Computed values

| Compound | Case | Method | Remark | Energy of the initial state relative to the neutral passivated site alone and a free H atom [eV] | Energy of the final state relative to the neutral passivated site alone and a free H atom [eV] |
|---|---|---|---|---|---|
| interfacial As dangling bond (two Ga and one As back-bond) in Al₂O₃ on As-terminated GaAs(001) | 1.2 Å into the GaAs from interface 1, the upper As-terminated (001) face of GaAs against Al2O3, total charge 0, reaction: among the atoms of As• + HCl, a step that breaks Cl-H and forms As-H | HSE06 | one path at one site in one model; not checked against measurements | -1.18 | -2.93 |